Calculated properties

Task: estimate the r2SCAN meta-GGA result for the fcc Ir Σ5(310)[001] symmetric tilt grain boundary with substitutional Th (one Th atom per 0.23 nm² of boundary, pulled along its normal at 0 K with the lateral lattice held, 44-site bicrystal 3.9 Å across at its narrowest with boundaries 14 Å apart, strain counted from the clean bicrystal's length, tension positive) (remark: not fully relaxed).
Answer: normal component of stress at 13.5% extension 16.4 GPa, normal component of stress at 15% extension 15.7 GPa and normal component of stress at 21% extension 16.3 GPa

Task: estimate the r2SCAN meta-GGA result for the fcc Cu Σ5(210)[001] symmetric tilt grain boundary with substitutional Mg (one Mg atom per 0.14 nm² of boundary, pulled along its normal at 0 K with the lateral lattice held, 30-site bicrystal 3.6 Å across at its narrowest with boundaries 12 Å apart, strain counted from the clean bicrystal's length, tension positive).
Answer: normal component of stress at 18% extension 13.1 GPa, normal component of stress at 18.75% extension 13.1 GPa and normal component of stress at 19.5% extension 13.1 GPa